DFT results

DFT (r2SCAN) predicts that an O atom (bonded to 2 Ga and 2 Zn; 2.70 Å from the defect) at an O vacancy holding two H (charge +2; as one H on metal and a hydroxyl; the missing O was bonded to 2 Ga and 1 Zn; nearest metals Ga at 1.8 Å, Zn at 1.9 Å, Ga at 2.0 Å, Ga at 3.2 Å and Ga at 3.4 Å) in non-crystalline In–Ga–Zn oxide with [In]:[Ga]:[Zn] = 1:1:4 (remark: not checked against measurements; a learned potential made the glass; without the cell's charged background, about 0.2 eV higher per unit of positive charge; with the core hole its sign may differ) has an initial-state O 1s binding-energy shift (relative to its element's mean in the defect-free film) of 0.72 eV and an initial-state O 1s binding-energy shift (relative to the same atom without the defect) of 0.27 eV. a mean-field microkinetic model on RPBE//rev-vdW-DF2 (worse than guessing on published processes) gives Mo growth on the Mo(110) surface by thermal ALD with Mo(η6-toluene)2/CH3CH2OH cycles (doses: 10 Pa for 2 s then 100 Pa for 10 s, with 5 s purges) (remark: this model missed its lab check; the model has no sink for the precursor's carbon, so any that stays limits growth; no growth of Mo, with solid C favoured; that may be false, as this functional puts deposition too far uphill) a net Mo growth per cycle (400 °C) of 0.00 atoms/nm². DFT (r2SCAN) predicts that O1 Zn1 in P63mc, #186 (hexagonal wurtzite, tensile loading parallel to [0001], cell otherwise free to deform) has a transverse strain (along [2-1-10], at 15% tensile strain) of -3.8 %, a transverse strain (along [2-1-10], at 16.6% tensile strain) of -3.7 %, a transverse strain (along [2-1-10], at 17.5% tensile strain) of -3.4 %, a transverse strain (along [2-1-10], at 18.1% tensile strain) of -3.3 %, a transverse strain (along [2-1-10], at 18.8% tensile strain) of -2.6 % and a transverse strain (along [2-1-10], at 20% tensile strain) of 0.9 %. ωB97M-V//ωB97X-D3(BJ) gives the reaction AuCl(PH3)⁺(g) → Au(PH3)⁺(g) + Cl(g) (remark: not checked against measurements) a dissociation energy at 0 K of 1.44 eV.